First-principles data

[r²SCAN+rVV10] monoclinic BNiSe3 (#12): bulk modulus = 49 GPa
[r2SCAN] tetragonal ReTiW (#99): bulk modulus = 262 GPa
[r2SCAN] Ti4InAlN2 (P-3m1): bulk modulus = 161 GPa
[r2SCAN] rhombohedral Co7Mn2Tb3 (#166): bulk modulus = 120 GPa
[r²SCAN+rVV10] rhombohedral Ge3PbTe4 (#160): bulk modulus = 32 GPa
[r2SCAN] tetragonal KMgP (#129): bulk modulus = 33 GPa
[r2SCAN] cubic GaNSc3 (#221): bulk modulus = 119 GPa
[r²SCAN+D4] SiTeSe (P21/c): bulk modulus = 13 GPa
[r2SCAN] monoclinic O9Ta3Tl (#11): bulk modulus = 89 GPa
[r²SCAN+D4] monoclinic ordered AuTe0.5S0.5 (#8): bulk modulus = 28 GPa
[r²SCAN+rVV10] orthorhombic Ca3O7Sn2 (#36): bulk modulus = 151 GPa
[r2SCAN] orthorhombic Ge3Rh2Sc3 (#63): bulk modulus = 125 GPa
[r2SCAN] orthorhombic AlCdSbTe (#31): bulk modulus = 47 GPa
[r2SCAN] cubic OTi3Zn (#221): bulk modulus = 151 GPa
[r2SCAN] orthorhombic Co5Fe2Ge (#55): bulk modulus = 187 GPa
[r2SCAN] tetragonal O4PtTe (#84): bulk modulus = 27 GPa
[r2SCAN] perovskite magnesium metagermanate: bulk modulus = 216 GPa; vs measured: bulk modulus = 229 GPa (perovskite)
[r²SCAN+U] Zn2Pd3O8 (C2/m): bulk modulus = 148 GPa
[r2SCAN] orthorhombic CdCsS3Sm (#63): bulk modulus = 27 GPa
[r2SCAN] rhombohedral O13Ti8 (#148): bulk modulus = 179 GPa
[r²SCAN+rVV10] monoclinic Cu2O7Sr4 (#14): bulk modulus = 110 GPa
[r2SCAN] hexagonal GaNbNi2 (#194): bulk modulus = 201 GPa
[PBEsol] orthorhombic N2V3 (#31): bulk modulus = 296 GPa
[r²SCAN+U] Fe6Ti4O15 (P-1): bulk modulus = 191 GPa